Within r2SCAN+SOC, a neutral Rh vacancy (site 3 of 3) in Y4Rh3Pt (P4/mmm) (32-atom cell) is found to have a density of states within about 0.4 eV of the Fermi level of 0.479 states/eV per atom.
Within r2SCAN, Cu3AsS4 (I-42m) is found to have a density of states within about 0.4 eV of the Fermi level of 0.169 states/eV per atom.
Ge substituting for Sb in Ba6PtSb2 (P31m) (1 in 6) was studied in TM, where its density of states within about 0.4 eV of the Fermi level equals 0.919 states/eV per atom.
Within HSE06, YZr2Pd9 (P4/mmm) is found to have a density of states within about 0.4 eV of the Fermi level of 0.105 states/eV per atom.
A Zn substitutional on In in Mg7In (C2/m) (1 of 4 replaced) was studied in HSE06, where its density of states within about 0.4 eV of the Fermi level equals 0.365 states/eV per atom.
Within r2SCAN+SOC, the neutral La self-interstitial in LaFeAl11 (P-1) (periodic cell with 26 atoms) is found to have a density of states within about 0.4 eV of the Fermi level of 0.480 states/eV per atom.
Within optB86b-vdW, a neutral Cu antisite on the Au site (site 1 of 2) in Au3Cu5Sn8 (P-3m1) (periodic cell with 48 atoms) is found to have a density of states within about 0.4 eV of the Fermi level of 0.353 states/eV per atom.
Within PBEsol, Y3Pd2Cd4 (C2/m) is found to have a density of states within about 0.4 eV of the Fermi level of 0.483 states/eV per atom.
Within LDA, a Ti substitutional on Cr in CrCo2Zn2 (I4/mmm) (1 of 5 replaced) is found to have a density of states within about 0.4 eV of the Fermi level of 0.766 states/eV per atom.
Within WC, a Sb substitutional on Te in InTeS (Cmcm) (1 of 12 replaced) is found to have a density of states within about 0.4 eV of the Fermi level of 0.203 states/eV per atom.
Ag substituting for Pd in CaMg8Pd4 (C2/m) (1 in 8) was studied in v2-sregTM, where its density of states within about 0.4 eV of the Fermi level equals 0.437 states/eV per atom.
A neutral interstitial O atom in Sr2Pd3InGe4 (P-4m2) (periodic cell with 30 atoms) was studied in PBEsol, where its density of states within about 0.4 eV of the Fermi level equals 0.396 states/eV per atom.